First-principles data

## MnFe3In4 (P4/mmm)
optPBE-vdW results
enthalpy of formation: 0.33 eV per atom

## TaCoNiAl (F-43m)
EAM (force field) results
remark: without LO-TO splitting
maximum zone-center phonon frequency (no LO-TO splitting): 275 1/cm